Ra3Ti2S7 in I4/mmm was studied in r2SCAN+rVV10, where its mean electron mass equals 0.25 m_e.

Ag5Al7 in Pmm2 was studied in r2SCAN, where its bulk modulus equals 100 GPa.

Y4GaTe2Se in P2/m was studied in r2SCAN+rVV10, where its nearest neighbours (Y–Ga) equals 2.83 Å, its nearest neighbours (Y–Se) equals 2.92 Å and its nearest neighbours (Y–Te) equals 3.07 Å.

Within r2SCAN, Cr2CoIr5 in Amm2 is found to have a bulk modulus of 247 GPa.

RbLiHfO3 in Cmcm was studied in r2SCAN, where its calculated least direct gap with spin-orbit coupling equals 4.93 eV.

Within HSE06, KMnF4·H2O in C2/c is found to have a sizes of the largest moments within atomic spheres (Mn) of 3.29 μB.

Within r2SCAN, Hf4Rh5In in P4/mmm is found to have an energy of formation of -0.85 eV/atom.

Within r2SCAN+rVV10 shifted to the HSE06 gap, PbTcBr6 in C2/m is found to have a refractive index at 589 nm (nearly perpendicular to the bc plane) of 2.33, a refractive index at 589 nm (along b) of 2.36 and a refractive index at 589 nm (at 3° from c) of 2.81.

Within r2SCAN+SOC, C13H17N3O in Cc is found to have a valence spin splitting of 0.00 meV and a conduction spin splitting of 0.00 meV.

C14H10N2O9Zn in C2/c was studied in r2SCAN+rVV10, where its volume equals 9.8 Å³/atom.

Pd2AsO6 in P4_2/mnm was studied in r2SCAN, where its plasma frequency equals 2.50 eV, its rms Fermi velocity equals 3.77 ×10⁵ m/s, its resistivity times mean free path equals 31.2 ×10⁻¹⁶ Ω m², its lowest plasma frequency equals 1.72 eV, its highest plasma frequency equals 2.81 eV and its resistivity times mean free path along best axis equals 25.3 ×10⁻¹⁶ Ω m².

Within r2SCAN, HfZrMnCo in P4mm is found to have a volume of 17.2 Å³/atom.